Calculated properties

We ran harmonic transition-state theory on rev-vdW-DF2 on the surface reaction BHF₂_ads → BF₂_ads + H_ads on single-crystal Rh(100) (remark: this method missed its lab check on barriers; no saddle was found on the path) and found that its log10 of the forward rate constant in s⁻¹ at 200 °C is 13.0, its log10 of the forward rate constant in s⁻¹ at 300 °C is 13.1, its log10 of the forward rate constant in s⁻¹ at 400 °C is 13.1, its log10(k_rev/s⁻¹) at 300 °C, per site at unit coverages is 3.8 and its log₁₀ of the surface reaction probability per collision from the gas phase at 300 °C is -0.8.
We ran ωB97X-D3(BJ) on the reactant complex of the gas-phase protolysis MoF5 + CH3CH(CH3)OH → Mo(CH3CH(CH3)O)F4 + HF (doublet) and found that its Mo–F distance (bond broken in the reaction) is 1.83 Å, its molybdenum-fluorine bond order from Mayer analysis for the bond that the reaction breaks is 0.94, its H–O distance (bond broken in the reaction) is 0.97 Å, its hydrogen-oxygen bond order from Mayer analysis for the bond that the reaction breaks is 0.94, its d(Mo–O) for the bond formed by the reaction is 2.18 Å and its Mayer bond order for the molybdenum–oxygen bond established in the course of the reaction is 0.35.
When the reaction Si-O + HBr → Si-Br + H-O of one molecule with one Si-O bond in amorphous SiOCN with 11 at.% H (Si₄₀O₄₀N₁₈C₁₀H₁₄ model) (for one 1.63 Å Si–O bond chosen for its low-energy transition state, attacked Si coordinated by 4 O, leaving O by 2 Si, Si–O–Si angle 144°) is calculated with PBE0-D3(BJ) on r2SCAN+rVV10 geometries (remark: barely checked against measurements; the glass is a bond-switching model; probably about 0.2 eV too low, to judge by coupled cluster on molecules), the saddle-point energy (isolated molecule + pristine glass taken as zero) is 0.28 eV and the energy barrier relative to the most stable pre-reaction complex at the bond is 0.93 eV.
We ran LDA + Kubo-Greenwood on PBEsol geometries on silver atoms randomly occupying aluminum lattice sites in NiAl (nickel monoaluminide) (Pm-3m) (6.1 defects per 100 lattice sites, i.e. 12% of the Al sublattice, static lattice, directionally averaged) and found that its residual electrical resistivity is 10.1 μΩ cm and its specific residual resistivity of the defects ρ_0/c is 1.6 μΩ cm per % of sites.
We ran DLPNO-CCSD(T)/CBS//B3LYP-D4 plus ωB97M-V/SMD solvation with no outer waters and a literature proton hydration energy on the aqueous equilibrium [AsO2(C2H3O2)(OH)]⁻ ⇌ [AsO3(C2H3O2)]²⁻ + H⁺ (ligand, in any protonation state: acetate) (remark: the same calculation in ωB97M-V/SMD missed its lab check; the method's mean absolute error on like measurements is 4.4 log units) and found that its pKa value at 25 °C is 13.8.
We ran PBEsol ΔSCF on r2SCAN+rVV10 geometries on an Al atom (in C4H10AlO; bonded to O and C, and to 2 N of the surface) of reacted AlMe2(OiPr) (split into C4H10AlO (on Al and N) and CH3 (on Al)) on bare AlN(10-10) (coverage 0.59 per nm²) (remark: not checked against measurements; other products may be lower) and found that its ΔE_b(Al 2p3/2) relative to the Al site with bonds to O and 2 C in an isolated Me2Al(OiPr) molecule is -0.54 eV.
When Hf (hafnium) (P6₃/mmc) (under (0001)[1-100] shear, all other stress components relaxed) is calculated with r²SCAN, the volumetric strain at a shear strain of 15.4% is -0.2 %, the volumetric strain at a shear strain of 17.5% is -0.2 % and the volumetric strain at a shear strain of 21% is 0.7 %.
When an ordered monolayer of the carboxylic acid C7H6O2 (R-COOH → RCOO* + H*, R = phenyl, H* on a surface anion) on clean RuO₂(110) is calculated with r2SCAN+rVV10 on rev-vdW-DF2 geometries (remark: this kind of calculation missed its lab check; r2SCAN+rVV10's magnetism here may be an artefact; at one density or more, not every molecule is bonded to the surface; at one density or more, protons moved, so the layer isn't quite the equation's product; at one density or more, without spin, though the layer may be magnetic), the grafting density giving the lowest per-molecule energy (of 2.55, 3.4 and 5.1) is 2.55 molecules/nm².
We ran LDA on Ce-doped polar orthorhombic Hf₀.₅Zr₀.₅O₂ (Pca2₁) with Ce on 12.5% of cation sites (polar-phase (111) in-plane lattice, ε_∥ = -2%, this phase in its lowest-energy epitaxial orientation, single quasirandom Hf₁₄Zr₁₄Ce₄O₆₄ supercell) (remark: not checked against measurements) and found that its energy referenced to the polar Pca21 film is -0.3 meV per formula unit.
We ran r²SCAN on an O atom (bonded to 1 In and 2 Ga; 3.05 Å from the defect) at interstitial H (charge +1; as a hydroxyl; nearest metals Ga at 2.3 Å, Ga at 2.4 Å, Zn at 2.5 Å, Zn at 2.6 Å and Ga at 3.1 Å) in amorphous In-Ga-Zn oxide (In:Ga:Zn = 1:4:1) (remark: not checked against measurements; a learned potential made the glass; without the cell's charged background, about 0.2 eV higher per unit of positive charge; with the core hole its sign may differ) and found that its O 1s binding energy shift in the initial-state approximation, relative to the O mean in the pristine film is 0.13 eV and its initial-state O 1s core-level shift (CLS) from the same atom's binding energy in the pristine structure is 0.15 eV.
When the gas-phase ion-pair formation e⁻ + TaCl4(NHMe) → TaCl3(NHMe)⁺ + Cl⁻ + e⁻ is calculated with CCSD(T)//ωB97X-D3(BJ) (remark: not checked against measurements), the 0 K thermochemical limit for the reaction is 6.88 eV.
When SnSSe (S-Sn-Se from the top) on GaSe in the AbbA AcB stacking (atomic planes listed from the bottom, A/B/C for anions, layers strained to share one in-plane unit cell) is calculated with HSE06-D3(BJ) on r2SCAN+rVV10 geometries (remark: not checked against measurements; sensitive to the layer spacing, which this method didn't relax), the E_rel (reference stacking: AbbA BaC) is 110.52 meV per unit cell.
We ran HISS on interstitial H near the interface of Si3N4 on the polar faces of GaN (1.0 Å into the amorphous Si3N4 from interface 1, the Ga face, (0001), of GaN against Si3N4, bonded to 1 N at charge +1, bonded to 1 Si at charge -1) (remark: one site in one model; one charge is only metastable; the defect moves or rebonds away from this site; the same calculation in HSE06 missed its lab check) and found that its Fermi level position above the GaN VBM where the stable charge state changes between +1 and 0 is 5.00 eV.
We ran r2SCAN+rVV10 on the band of the O-H stretch of hydrogen-bonded OH bonded to Hf and Si (one mode per cell) at the reacting site after the step O-SiMe3* + HfCl4 → O-HfCl3* + SiMe3Cl (earlier: SiMe3(NMe2) binds at O-H and loses NMe2 as HNMe2) on OH-terminated α-cristobalite SiO₂(101) with 4.9 single Si-OH groups per nm² (computational cell 1.6 nm² in area) (remark: such values missed their lab check in r2SCAN+rVV10; the product may have lower forms; rough for a hydrogen-bonded group) and found that its fundamental frequency in the Morse oscillator model is 3325 1/cm.
When a F-on-O substitution neighboring a Ti-on-Hf substitution (F(O)–Ti(Hf)) in hafnon (hafnium orthosilicate) (charge 0, Cs symmetry, local vibrational mode: the only one, mainly a stretch of Si-F, in a phonon gap) is calculated with PBEsol at r2SCAN's lattice (remark: its lab check passed, but had no case like this), the harmonic frequency ω is 740 1/cm.
When the pre-reaction complex for the gas-phase abstraction reaction Ga(CH₃)₃ + O → Ga(CH₂)(CH₃)₂ + OH (triplet state) is calculated with PW6B95-D3(BJ)//ωB97X-D3(BJ) (remark: not checked against measurements), the enthalpy relative to the separated reactants at 298 K is -116.5 kJ/mol.
We ran optB88-vdW//rev-vdW-DF2 on MoOCl₄* on Al-precovered Mo(110), 14.3 Al nm⁻² (slab area 1.12 × 10⁻¹⁴ cm² per cell) (remark: the same calculation in rev-vdW-DF2 missed its lab check on clean surfaces; it may split as it lands; an adsorbed state may be short-lived; the clean surface was searched harder than the layer) and found that its change in adsorption energy relative to the clean surface (positive = weaker binding) is 1.69 eV.
When the aqueous reaction of the OH⁻ ion with Ti(OSiH₃)₂(OH)–OSiH₃ (a molecular model of titanium silicate) to cleave the Ti–O linkage (with 3 extra water molecules treated explicitly, 1 mol L⁻¹ etchant, via hydrolysis) is calculated with ωB97M-V/SMD//B3LYP-D4 (remark: this method missed its lab check; the change with temperature is unreliable; the metal has fewer neighbors than in many solids, so may react far more easily than its film; the metal may hold too few waters; ωB97M-V's barriers on metals are below measured ones; forms with a further bridge, which can be much lower, were left out), the effective activation Gibbs energy at 80 °C (maximum rise above the lowest preceding minimum, reactants included) is 30.4 kJ/mol and the log10(k_Eyring/s⁻¹) per bond at 80 °C with 1 mol/L etchant is 8.4.
We ran r²SCAN on a Bi-on-Al substitution in rhombohedral LaAlO₃ (net spin 1 μB at charge +1 and 0 μB at charge 0) (remark: one charge is never the lowest (negative U)) and found that its mass-weighted atomic displacement between the relaxed +1 and 0 charge states is 4.40 amu^½ Å and its largest shift in atomic position between the relaxed +1 and 0 charge states is 0.35 Å.
We ran RPBE on r2SCAN+rVV10 geometries on wurtzite AlN(0001) sandwiched between short-circuited Ru(0001) electrodes (8 cation planes thick, hcp Ru strained to fit the film, abrupt single-domain model, with 1/3 H added for each outermost cation at its top interface, at the top electrode) (remark: the same calculation in r2SCAN+rVV10 missed its lab check; sensitive to the k-mesh; includes any change in the interface's bonding) and found that its Φ_n(P away from electrode) − Φ_n(P toward electrode) is -0.04 eV.
When a Mg-on-Si substitution neighboring a vanadium-on-Si substitution in 4H-silicon carbide (4H polytype, charge +1, spin 1, on the hexagonal site of Si and the quasi-cubic site of Si, about Cs symmetry, nucleus: Si with 4 C at 1.86 to 1.89 Å, 1.86 Å from the atom with the most spin, mean of 2 alike) is calculated with HSE06 (remark: the isotropic part lacks core polarization), the isotropic ²⁹Si hyperfine parameter A_iso is 11.6 MHz and the ²⁹Si dipolar hyperfine coupling T (A∥ = a_iso + 2T) is -0.69 MHz.
We ran a mean-field microkinetic model on RPBE//rev-vdW-DF2 (worse than guessing on published processes) on thermal ALD of Ni on Ni(111) from Ni(CH2CHCH2)2, then chd (doses: 10 Pa for 2 s then 100 Pa for 10 s, with 5 s purges, chd: 1,3-cyclohexadiene) (remark: this model missed its lab check; the model has no sink for the precursor's carbon, so any that stays limits growth; no growth of Ni, with solid C favoured; that may be false, as this functional puts deposition too far uphill) and found that its net Ni GPC at 200 °C is 0.00 atoms/nm² and its net Ni GPC at 300 °C is 0.0073 atoms/nm².
When a freestanding Ga₂O₃ membrane with (100) faces and 6 cation layers, taken from the β polymorph (C2/m) (clean 2×1 slab cell, 1 In replacing Ga per 35 Å² cell, dopants in the surface cation layer, indices w.r.t. the 12.2 × 3.0 × 5.8 Å cell) is calculated with r2SCAN+rVV10 (remark: not checked against measurements), the solution energy (taking up bixbyite In2O3 and giving off β-Ga2O3) is -0.053 eV per In and the change in the vacuum level difference across the slab relative to the undoped slab (surface closer to the dopants minus surface farther away) is -0.27 eV.
When gaseous SnF4(C2H4) (name: (ethylene)tetrafluorotin) is calculated with ωB97M-V//ωB97X-D3(BJ), the Sn 5s character of the added electron's orbital in the dissociated anion is 47 %, the F 2p character of the added electron's orbital in the dissociated anion is 33 %, the Sn 5p character of the added electron's orbital in the dissociated anion is 14 %, the excess-electron MO character beyond the occupied free-atom AO shells in the dissociated anion is 4 % and the √⟨r²⟩ for the orbital holding the added electron in the fragmented anion is 1.8 Å.
When a Mg-on-Al substitution neighboring a Cu interstitial defect (Mg(Al)–Cuᵢ) in sapphire (aluminium oxide) (charge -1, spin 1/2, about C3 symmetry, nucleus: O with 4 Al at 1.81 to 2.00 Å, 4.38 Å from the atom with the most spin, mean of 3 alike) is calculated with HSE06 (remark: this charge is never the stable one), the ¹⁷O A_iso is -11.4 MHz, the ¹⁷O anisotropic hfi parameter (A∥ − a)/2 is -0.64 MHz, the Voronoi spin population of the atom is 0.005 electrons, the atomic s spin population ρ_s (PAW sphere) is 0.001 electrons and the PAW-sphere p spin population of the atom is 0.002 electrons.
We ran HSE06-D3(BJ)//r2SCAN+rVV10 on the reaction Ni(Me2amd)* + Cl* → NiCl(Me2amd)(g) (Me2amd = N,N'-dimethylacetamidinate) at the added Ni atom (originally bonded to 4 Cl) on NiCl₂(10-14) carrying one additional NiCl₂ formula unit (periodic surface cell, 1.44 nm² in area) (remark: not checked against measurements) and found that its etch product desorption energy is 2.18 eV.
When water-mediated scission of the Si-Si σ bond in SiH₃-SiH₃ in the aqueous phase (silicon cluster model) (direct pathway with no adduct intermediate, in pure water, 2 extra water molecules treated explicitly) is calculated with ωB97M-V/SMD//B3LYP-D4 (remark: this method missed its lab check), the ΔE_elec of the reactant complex vs. separated reactants is -14.6 kJ/mol, the electronic energy of the transition state relative to the separated reactants (Si-O forms, Si-Si breaks and H transfer) is 104.2 kJ/mol and the electronic energy of the exit-channel complex relative to the separated-reactant asymptote is -90.0 kJ/mol.
We ran HSE06 on r2SCAN geometries on a Ga atom (bonded to 4 O; 2.88 Å from the defect) at an O vacancy with one H 2.5 Å away (charge -1; as H on metal; the missing O was bonded to 2 In, 1 Ga and 1 Zn; the metals nearest to the vacant site are In at 1.8 Å, In at 1.9 Å, Ga at 2.3 Å, Zn at 2.5 Å and Zn at 3.7 Å) in amorphous phase of In-Ga-Zn-O with 1:3:2 cation stoichiometry (remark: such values missed their lab check; a learned potential made the glass; metals trap two of the electrons, and in HSE06 such forms are almost never as stable as charge +1) and found that its ⁷¹Ga C_Q is 11.5 MHz.
When 5-layer MoSe₂ in the AbA CaC AbA BcB CaC stacking sequence (bottom-up stacking notation, uppercase anions) is calculated with optB86b-vdW (remark: not checked against measurements; sensitive to the choice of valence shells), the Δz between the facing atomic planes of layers 1 and 2 (bottom layer = 1) is 3.169 Å, the Δz between the facing atomic planes of layers 2 and 3 (bottom layer = 1) is 3.170 Å, the Δz between the facing atomic planes of layers 3 and 4 (bottom layer = 1) is 3.168 Å and the Δz between the facing atomic planes of layers 4 and 5 (bottom layer = 1) is 3.168 Å.
We ran r²SCAN on a Ga atom (neighbours O at 1.83, 1.83, 1.87 and 1.89 Å; nearest metal Ga at 2.93 Å; 4.3 Å from the defect) at an O vacancy with one H 2.9 Å away (charge 0; as H on metal; the missing O was bonded to 1 Ga and 3 Zn; the metals nearest to the vacant site are Zn at 1.7 Å, Zn at 1.9 Å, Ga at 3.4 Å, Zn at 3.4 Å and Ga at 3.6 Å) in amorphous Ga-Zn-O with Ga:Zn = 1:2 (remark: not checked against measurements; a learned potential made the glass; this method's Ga and In couplings were 30 to 70% too small in two measured radicals; the isotropic part lacks core polarization; this form is never the stable one in HSE06) and found that its Fermi contact term of the ⁶⁹Ga nucleus is 26.7 MHz, its ⁶⁹Ga principal hyperfine coupling (smallest in magnitude) is 26.0 MHz, its intermediate-magnitude ⁶⁹Ga A-tensor principal component is 26.4 MHz and its largest-magnitude principal component of the gallium-69 hyperfine interaction is 27.7 MHz.
We ran rev-vdW-DF2 with HSE06 band edges on a K-on-Al substitution (K(Al)) in Al₂SbAs (P-4m2) (ordered compound, μ_i set to the pure elements) (remark: not converged with the cell's size; not checked against measurements) and found that its formation energy with the Fermi level at midgap is 2.60 eV and its ground-state defect charge for E_F − E_V = E_g/2 is -1 e.
We ran PBE0-D3(BJ)/SMD//B3LYP-D4 on the aqueous oxidation of the Ge-Ge bond of GeH(OH)2-GeH3 (a cluster model of germanium) by H2SO5 (3 further explicit waters, etchant at 1 mol/L, its parts already together, an alternative to the lowest path found, multistep oxidation) (remark: this method missed its lab check; ωB97M-V's barriers for Ge and SiGe are far above those from measured etch rates) and found that its effective activation Gibbs energy at 25 °C (maximum rise above the lowest preceding minimum, reactants included) is 78.8 kJ/mol.